CaGeF (R-3m)
functional: r²SCAN shifted to the HSE06 gap
refractive index extrapolated to infinite wavelength: 2.93
optical permittivity ε_opt: 8.56
refractive index n (λ = 589 nm): 3.65
optical anisotropy Δn in the long-wavelength limit: 0.365
birefringence (λ = 589 nm): 0.456
direct absorption edge (α = 1 μm⁻¹): 2.13 eV

NdBi(PO4)2 (I-4m2)
functional: r²SCAN shifted to the HSE06 gap
refractive index extrapolated to infinite wavelength: 1.86
optical permittivity ε_opt: 3.44
refractive index n (λ = 589 nm): 1.88
optical anisotropy Δn in the long-wavelength limit: 0.092
birefringence (λ = 589 nm): 0.095
Abbe number Vd: 44